With DFT (LDA), we obtain for a two-dimensional structure of PbBr2 an enthalpy of formation of -1.10 eV atom⁻¹.

Calculations on V3Mn2Ga6 (space group Pmmn) with DFT (PBE) yield a V/N of 14.4 Å³/atom.

Calculations on SrRu2HfO6 (space group Fm-3m) with DFT (PBEsol) yield a magnetic moment per atom of 0.17 μ_B/atom.

With DFT (PBEsol), we obtain for Hf2ZrNbO8 (space group P-4m2) (+1% biaxial strain in the (110) plane) a lattice parameter a of 3.565 angstrom, a c-axis lattice parameter of 10.29 angstrom, a density ρ of 8.493 g/cm3, a mean nearest-neighbour distance of 2.056 angstrom, a shortest O–X distance (X in the first shell) of 2.038 angstrom and a maximum first-shell bond length around oxygen of 2.628 angstrom.

With DFT (r2SCAN), we obtain for ThMn2 (space group P63/mmc) (spins ferromagnetic) a magnetic moment per atom of 1.48 μ_B/atom.

Calculations on TlAlAs2 (space group P4/mmm) (at 3 GPa) with DFT (PBEsol) yield a volume change of -5.412 %.

With DFT (LDA), we obtain for Mo2CrN3 (space group Cmc21) (+2.4% biaxial strain in the (001) plane) a calculated VBM–CBM gap of 0.00 eV.

With GW (G₀W₀@PBE), we obtain for CsTlBr2 (space group P-3m1) a calculated VBM–CBM gap of 4.90 eV.